Q: What does r²SCAN give for Co₃Ni₃Pt₂ [R3̄m]?
A: The maximum magnetic moment on an individual atom is 2.08 μB, the magnetization is 1.10 T, the absolute DOS spin polarization at EF is 64 % and the energy of the lowest non-ferromagnetic order relative to the ferromagnetic state is 106 meV per magnetic atom.

Task: estimate the PBE result for BaCaTiO₄ [P2₁/m].
Answer: heat of formation -3.01 eV/atom

Q: What does derived from r2SCAN and from the RPA on formation and cohesion (on PBEsol's orbitals) give for LaZn2 [Imma]?
A: The RPA correction to the DFT formation energy is 0.05 eV/atom.

Q: What does r²SCAN give for Li₃CuF₆ [R3̄]?
A: The density ρ is 3.30 g/cc and the E_coh is 3.98 eV/atom.

Task: estimate the r²SCAN result for Rb₂CuCl₄ [Cmce].
Answer: heat of formation -1.64 eV/atom

Task: estimate the r2SCAN+rVV10 result for RbNi₂P₂ [I4/mmm].
Answer: heat of formation -0.56 eV/atom

Task: estimate the r²SCAN result for CaLuAlO₄ [C2/m].
Answer: density ρ 6.61 g/cc and energy relative to competing phases 34 meV/atom

Q: What does r²SCAN give for Mn₂CoP₂ [P4̄m2]?
A: The calculated energy gap is 0.00 eV.

Q: What does HSE06 give for RbWF₇ [R3m]?
A: The calculated minimum direct band gap is 6.55 eV, the density ρ is 3.32 g/cc and the energy relative to competing phases is -98 meV/atom.

Task: estimate the r2SCAN+U result for Na₂FeO₄ [Fd3̄m].
Answer: heat of formation -1.26 eV/atom
As measured, Na2FeO4 (phase not stated) has a formation enthalpy of -251 kcal/mol, or -1.55 eV/atom.

Q: What does PBE give for TaOs [P4/mmm]?
A: The B0 is 284 GPa.

Q: What does r2SCAN+rVV10 give for K₃MnS₄ [P6̄]?
A: The density ρ is 2.18 g/cc, the energy relative to competing phases is 80 meV/atom and the E_coh is 3.40 eV/atom.

Task: estimate the r2SCAN+rVV10 result for Li₂SnBr₆ [R3̄].
Answer: volume 26.6 Å³/atom

Q: What does r²SCAN give for Nb2Ni3Al [P63/mmc]?
A: The heat of formation is -0.37 eV/atom.

Q: What does r²SCAN give for BaSn [Cmcm]?
A: The B0 is 31 GPa.

Task: estimate the r2SCAN+U result for CoOF [P4₂/m].
Answer: maximum magnetic moment on an individual atom 2.83 μB, magnetization 0.00 T and energy of the lowest non-ferromagnetic order relative to the ferromagnetic state -252.7 meV per magnetic atom